DFT results

| Compound | System | Theory | Remark | Thermochemical threshold at 0 K [eV] |
|---|---|---|---|---|
| gas-phase dissociative ionization e⁻ + GeEtCl → GeEt⁺ + Cl + 2 e⁻ | - | PBE0-D3(BJ)//ωB97X-D3(BJ) | not checked against measurements | 10.98 |
| reaction TaCl2(NH2)(g) + e⁻ → TaCl2⁻(g) + NH2(g) | - | PBE0-D3(BJ)//ωB97X-D3(BJ) | not checked against measurements; a ground state's spin is unsure | 2.98 |
| gas-phase dissociative electron attachment e⁻ + Si(OMe)(OEt) → Si(OMe) + OEt⁻ | - | PBE0-D3(BJ)//ωB97X-D3(BJ) | not checked against measurements | 3.04 |
| gas-phase dissociative electron attachment e⁻ + VEtCl3 → VEtCl2 + Cl⁻ | - | r2SCAN-D4//ωB97X-D3(BJ) | not checked against measurements | 0.11 |
| gas-phase dissociative ionization e⁻ + Ta(NtBu)(NEt2) → Ta(NEt2)⁺ (rearranged) + NtBu + 2 e⁻ | - | ωB97M-V//ωB97X-D3(BJ) | not checked against measurements; a ground state's spin is unsure | 12.27 |
| the gas-phase dissociative electron attachment e⁻ + RuBr3 → RuBr2 + Br⁻ | - | r2SCAN-D4//ωB97X-D3(BJ) | not checked against measurements | -0.94 |
| BO⁺ formation from gas-phase BOBr (e⁻ + BOBr → BO⁺ + Br + 2e⁻) | - | B2GP-PLYP-D3(BJ)//ωB97X-D3(BJ) | not checked against measurements | 17.39 |
| the gas-phase dissociative ionization e⁻ + MoCl2(PMe3) → MoCl(PMe3)⁺ + Cl + 2 e⁻ | - | ωB97M-V//ωB97X-D3(BJ) | not checked against measurements | 10.54 |
| gas-phase dissociative electron attachment e⁻ + TeCl(OMe) → Te(OMe) + Cl⁻ | - | ωB97M-V//ωB97X-D3(BJ) | not checked against measurements | -0.86 |
| reaction (CF3)2CHOH(g) + e⁻ → CF3CH(O)CF3⁺(g, rearranged) + H⁻(g) + e⁻ | parent molecule: hexafluoroisopropanol | CCSD(T)//ωB97X-D3(BJ) | not checked against measurements | 12.12 |
| gas-phase dissociative ionization e⁻ + SnMeCl2 → SnMeCl⁺ + Cl + 2 e⁻ | - | CCSD(T)//ωB97X-D3(BJ) | not checked against measurements | 11.05 |
| electron-induced dipolar dissociation of gaseous CH2 into H⁻ and CH⁺ | - | PBE0-D3(BJ)//ωB97X-D3(BJ) | not checked against measurements | 14.90 |
| the gas-phase dissociative electron attachment e⁻ + SeH(NEtMe) → Se(NEtMe) + H⁻ | - | ωB97M-V//ωB97X-D3(BJ) | not checked against measurements | 1.95 |
| gas-phase dissociative ionization e⁻ + AlMe2(Me-amd) → AlMe(Me-amd)⁺ + CH3 + 2 e⁻ | Me-amd: N,N'-dimethylacetamidinato | r2SCAN-D4//ωB97X-D3(BJ) | not checked against measurements | 8.41 |
| gas-phase dissociative electron attachment e⁻ + TaCl(NMe2) → Ta(NMe2) + Cl⁻ | - | PBE0-D3(BJ)//ωB97X-D3(BJ) | not checked against measurements; a ground state's spin is unsure | 1.54 |
| the gas-phase ion-pair formation e⁻ + VOCl → VO⁺ + Cl⁻ + e⁻ | - | PBE0-D3(BJ)//ωB97X-D3(BJ) | not checked against measurements | 8.23 |
| gas-phase dissociative ionization e⁻ + Zr(OtBu)4 → Zr(OtBu)3 + OtBu⁺ (rearranged) + 2 e⁻ | - | PBE0-D3(BJ)//ωB97X-D3(BJ) | not checked against measurements | 10.78 |
| gas-phase dissociative ionization e⁻ + Si(CH2Ph)Cl3 → SiCl3⁺ + CH2Ph + 2 e⁻ | - | ωB97M-V//ωB97X-D3(BJ) | not checked against measurements | 11.30 |
| the gas-phase ion-pair formation e⁻ + SiMe2(OSiMe3) → SiMe2⁺ + OSiMe3⁻ + e⁻ | - | PBE0-D3(BJ)//ωB97X-D3(BJ) | not checked against measurements | 9.41 |
| SnBr⁺ formation from gas-phase SnBr2 (e⁻ + SnBr2 → SnBr⁺ + Br + 2e⁻) | - | ωB97M-V//ωB97X-D3(BJ) | not checked against measurements | 10.34 |
| gas-phase dissociative ionization e⁻ + 1-C4H8 → CH3CHCHCH2 + H⁺ + 2 e⁻ | parent molecule: 1-butene | ωB97M-V//ωB97X-D3(BJ) | - | 16.99 |
| the gas-phase dissociative ionization e⁻ + AlCl(SMe) → Al(SMe)⁺ + Cl + 2 e⁻ | - | CCSD(T)//ωB97X-D3(BJ) | not checked against measurements | 11.59 |
| the gas-phase dissociative ionization e⁻ + InH2(OH) → InH2 + OH⁺ + 2 e⁻ | - | PBE0-D3(BJ)//ωB97X-D3(BJ) | not checked against measurements | 16.74 |
| the gas-phase dissociative ionization e⁻ + Si(CH2tBu)Cl3 → Si(CH2tBu)Cl2⁺ + Cl + 2 e⁻ | - | B2GP-PLYP-D3(BJ)//ωB97X-D3(BJ) | not checked against measurements | 11.52 |
| SiCl2(NH3)⁺ formation from gas-phase SiCl3(NH3) (e⁻ + SiCl3(NH3) → SiCl2(NH3)⁺ + Cl + 2e⁻) | - | CCSD(T)//ωB97X-D3(BJ) | not checked against measurements | 9.99 |
| gas-phase dissociative electron attachment e⁻ + CuF(vtms) → CuF⁻ + SiMe3(vinyl) | vtms: vinyltrimethylsilane | B2GP-PLYP-D3(BJ)//ωB97X-D3(BJ) | not checked against measurements | 0.89 |
| Al(OH)2⁻ + F dissociation channel of electron attachment to an isolated AlF(OH)2 molecule | - | CCSD(T)//ωB97X-D3(BJ) | not checked against measurements | 5.34 |
| gas-phase dissociative ionization e⁻ + Ru(allyl)(CO)3 → Ru(allyl)(CO)2⁺ + CO + 2 e⁻ | - | r2SCAN-D4//ωB97X-D3(BJ) | not checked against measurements | 8.73 |
| SiFI2⁻ + Br dissociation channel of electron attachment to an isolated SiFBrI2 molecule | - | CCSD(T)//ωB97X-D3(BJ) | not checked against measurements | 0.67 |
| gas-phase dissociative ionization e⁻ + i-C3F7CN → (CF3)2CCN + F⁺ + 2 e⁻ | parent molecule: heptafluoroisobutyronitrile | r2SCAN-D4//ωB97X-D3(BJ) | - | 21.42 |
| GeCl2(OSiH3)⁺ formation from gas-phase GeCl3(OSiH3) (e⁻ + GeCl3(OSiH3) → GeCl2(OSiH3)⁺ + Cl + 2e⁻) | - | B2GP-PLYP-D3(BJ)//ωB97X-D3(BJ) | not checked against measurements | 11.90 |
| the gas-phase dissociative ionization e⁻ + ReO(NH2) → ReO + NH2⁺ + 2 e⁻ | - | PBE0-D3(BJ)//ωB97X-D3(BJ) | not checked against measurements; a ground state's spin is unsure; lacks the spin-orbit correction | 15.34 |